DFT results

At the DFT-PBEsol level, TiSi3C4 (P-4m2) (-2% biaxial strain in the (001) plane) shows a direction-averaged hole mass m$_{h}$ (harmonic mean) of 0.626 mₑ, a Hill-averaged shear modulus G$_{H}$ of 78.90 GPa, a polycrystalline Young's modulus (Hill) of 212.0 GPa, a C$_{11}$ of 473.2 GPa and a C$_{12}$ of 47.15 GPa.